Q: What does RPBE at r2SCAN's lattice give for N on P's site next to a vacancy of In in zinc-blende InP (F-43m) (charge -3, C3v symmetry)?
A: The mean N–In distance over 3 neighbors of the defect N atom in a 64-site cell with one k-point is 2.138 Å.